{"compound": "ScSe2Y", "space_group": "R3m", "system": "(11-20) slab, 7.6 Å film", "method": "r2SCAN+SOC", "work function φ [eV]": 3.16}
{"compound": "Cs2F4H2Si", "space_group": "C2/m", "method": "DFT (r2SCAN)", "atomic volume [Å³ per atom]": 17.2}
{"compound": "Fe2SnU2", "space_group": "P4/mbm", "system": "(100) slab, 7.2 Å film", "method": "DFT (r2SCAN)", "remark": "doubtful", "near-Fermi-level density of states (DOS, window half-width ≈ 0.2 eV) [states/eV per atom]": 1.050, "electron spin polarization in an energy window around EF [%]": 32.51, "maximum local spin moment [Bohr magnetons]": 2.435}
{"compound": "MgCuP", "space_group": "P63/mmc", "system": "In substituting for Mg, 1 in 24", "method": "r2SCAN+SOC", "near-Fermi-level density of states (DOS, window half-width ≈ 0.4 eV) [states/eV per atom]": 0.102}